First-principles data

When a KMnSbI6(11-20) slab in P312, No. 149 (thickness t = 11.3 Å) is calculated with HSE06, the electron affinity is 3.8 eV. When a neutral In vacancy (next to 4 In and 1 Te) in In5Bi2Te in Fmm2 (32-atom cell) is calculated with HSE06, the density of states within about 0.4 eV of the Fermi level is 0.367 states/eV per atom. When an AgSn2As3(010) slab in Cc, No. 9 (thickness t = 6.4 Å) is calculated with PBEsol, the surface energy is 0.6 J/m². Measurements on CuInS2 (I-42d) find an ionisation energy of 5.05 eV. We ran HISS on a CuInS2(010) slab in Pna21, No. 33 (thickness t = 15.5 Å) and found that its ionization potential is 6.3 eV. When a neutral missing Se atom (V_Se) in MnNiSe2O8 in P-3m1, No. 164 (supercell of 36 atoms) is calculated with SCAN+rVV10 (remark: not the ground state; doubtful), the net spin moment of the cell is 15 μB and the largest spin moment on one atom is 3.702 μB. When vanadium-site Mo (Mo_V) in VRuRhZn in F-43m, No. 216 (substituted fraction x = 1/8) is calculated with optB86b-vdW, the density of states within about 0.4 eV of the Fermi level is 0.715 states/eV per atom. We ran PBEsol on BaHfAs2 in P63/mmc, No. 194 and found that its density of states within about 0.4 eV of the Fermi level is 0.200 states/eV per atom. We ran r²SCAN on InGa2BP4 in Pm, No. 6 and found that its mean distance from Ga to its 4 nearest neighbours is 2.359 Å and its mean distance from In to its 4 nearest neighbours is 2.492 Å. We ran BEEF-vdW on the (100) surface of WIr3 in Pmmn (8.7 Å film) and found that its density of states within about 0.2 eV of the Fermi level is 0.788 states/eV per atom. We ran r²SCAN on Ga5NAs4 in Imm2, No. 44 and found that its energy of formation is -0.4 eV per atom. When neutral Yb on the Cd site (Yb_Cd) in YbCu4Cd in F-43m, No. 216 (supercell of 24 atoms) is calculated with LDA (remark: doubtful), the density of states within about 0.4 eV of the Fermi level is 0.421 states/eV per atom. We ran r²SCAN on GaAlSe3 in Cc, No. 9 and found that its volume is 25 Å³ per atom. We ran HSE06+D3(BJ) on a free-standing 2D crystal of Hf2ZrNbS8 in Pm, No. 6 (2-layer slab) and found that its calculated band gap is 0.0 eV. When a KNCO(11-20) slab in R3m, No. 160 (thickness t = 6.2 Å) is calculated with BLYP, the ionization potential is 5.1 eV. We ran BEEF-vdW on a SrWO4(110) slab in Cmc21, No. 36 (thickness t = 11.2 Å) (remark: doubtful: it includes the strain energy of another functional's geometry) and found that its surface energy is 0.5 J/m². When Si4CGe3 in I-42m, No. 121 is calculated with r²SCAN, the calculated band gap is 0.5 eV. When a (0001) slab of Pt2Au (slab thickness ca. 14 Å, Miller indices {111} in the underlying cubic lattice, Pd substitution at the outermost Pt positions) is calculated with r²SCAN+SOC, the density of states within about 0.2 eV of the Fermi level is 0.921 states/eV per atom. We ran PBEsol on LaAu4Sb in F-43m, No. 216 (remark: doubtful) and found that its density of states within about 0.4 eV of the Fermi level is 0.343 states/eV per atom. When Zn5CdS2SeTe3 in Cm, No. 8 is calculated with r²SCAN, the energy of formation is -0.7 eV per atom. We ran r²SCAN on the (110) surface of Y4ZnAl3 in P4/mmm (5.0 Å film) and found that its work function is 3.1 eV. When a SrIn5(10-10) slab in P6/mmm, No. 191 (thickness t = 9.0 Å) is calculated with HSEsol, the density of states within about 0.2 eV of the Fermi level is 0.366 states/eV per atom. When SrS2O6 in R3, No. 146 is calculated with N12-SX, the calculated smallest direct gap is 7.652 eV. When a neutral missing Nb atom (V_Nb) in NbTi3Si3Ge in Pm, No. 6 (supercell of 32 atoms) is calculated with HSE06 (remark: doubtful: the cell, or its vacuum, may be too small for this result), the density of states within about 0.4 eV of the Fermi level is 0.360 states/eV per atom. When a Tl2MnCl2Br4(101) slab in I4/mmm, No. 139 (thickness t = 5.7 Å) is calculated with HSE06, the electron affinity is 5.9 eV. In the lab, BaMoO4 (I41/a) shows a formation enthalpy of -1507.5 kJ/mol, or -2.604 eV/atom (298 K). When scheelite-type BaMoO4 in I41/a, No. 88 is calculated with HSE06, the energy of formation is -2.6 eV per atom. We ran HSE06 on a neutral missing In atom (V_In) in Mg3Ni2In2 in R-3m, No. 166 (28-atom host supercell, chemical potentials taken from the elemental phases) (remark: doubtful: it includes the strain energy of another functional's geometry) and found that its defect formation energy is 1.8 eV. When a Zr2CoNiSb2(110) slab in I-42d, No. 122 (thickness t = 8.5 Å) is calculated with r²SCAN, the density of states within about 0.2 eV of the Fermi level is 0.513 states/eV per atom. When a KBaSb(11-20) slab in P63/mmc, No. 194 (thickness t = 8.9 Å) is calculated with PBEsol, the ionization potential is 2.8 eV. When a Pt8Ge(100) slab in I4/mmm, No. 139 (thickness t = 12.4 Å) is calculated with r²SCAN+SOC, the density of states within about 0.2 eV of the Fermi level is 0.995 states/eV per atom. When ordered Sn0.25Si0.75AsS in P1, No. 1 is calculated with vdW-DF2, the mean electron mass is 0.54 electron masses. We ran rSCAN on Mg6La2Si3 in P31m, No. 157 and found that its density of states within about 0.4 eV of the Fermi level is 0.194 states/eV per atom. We ran r²SCAN on ZnMn3O7 in R-3 (remark: not the ground state) and found that its largest spin moment on one atom is 2.635 μB.